Calculated properties

Calculations on fluorine at the symmetric [1-10] tilt boundary Σ3 (112) of fcc rhodium (with 1.41 solute atoms per square nanometre) with PBEsol (remark: the same calculation in r2SCAN missed its lab check) yield a segregation energy from its most stable site in bulk Rh (negative if bound) (most stable site) of -1.04 eV.